Task: estimate the r²SCAN+rVV10 result for the (11-20) surface of PaOs3B in P-6m2.
Answer: surface energy σ 2.0 J/m²

Q: What does DFT (r2SCAN) give for GdNbO₃(120) in No. 29?
A: The surface energy σ is 1.7 J/m².

Q: What does r²SCAN+rVV10 give for Ba₅PdHf₄O₁₄(110) in No. 83?
A: The surface energy σ is 1.7 J/m².

Task: estimate the DFT (r2SCAN) result for Cu₂HfSe₃(201̄) in No. 12.
Answer: surface energy σ 0.2 J/m²

Task: estimate the DFT (r2SCAN) result for Rb₃Zn₄As₄I(104) in No. 123.
Answer: surface energy σ 0.3 J/m²

Q: What does DFT (r2SCAN) give for the (10-10) surface of CaZrO2 in P63/mmc?
A: The surface energy σ is 1.3 J/m².

Q: What does DFT (r2SCAN) give for Ba₃Au₄Ga₄(112) in No. 71?
A: The surface energy σ is 0.7 J/m².

Q: What does r²SCAN+rVV10 give for MgAl₂SiP₄(100) in No. 82?
A: The surface energy σ is 1.4 J/m².

Q: What does r²SCAN+rVV10 give for ClF(100) in No. 107 (remark: perhaps lowered by a distortion)?
A: The surface energy σ is 0.0 J/m².

Task: estimate the DFT (r2SCAN) result for the (101) surface of Y2TcRuBeB3 in Pc.
Answer: surface energy σ 2.1 J/m²

Q: What does DFT (r2SCAN) give for Be₂GeO₄(112) in No. 82?
A: The surface energy σ is 1.4 J/m².

Task: estimate the r²SCAN+rVV10 result for CsCu₂Br₃(021) in No. 63.
Answer: surface energy σ 0.3 J/m²

Task: estimate the DFT (r2SCAN) result for RuAl₃(111) in No. 221.
Answer: surface energy σ 0.9 J/m²

Q: What does DFT (r2SCAN) give for the (001) surface of Li2MgTa2Nb2O8 in P2/m (remark: may be polar)?
A: The surface energy σ is 1.9 J/m².

Q: What does DFT (r2SCAN) give for AlReO₄(101) in No. 119?
A: The surface energy σ is 1.0 J/m².

Task: estimate the DFT-PBEsol result for the (001) surface of Li3TaO4 in C2/m.
Answer: surface energy σ 0.9 J/m²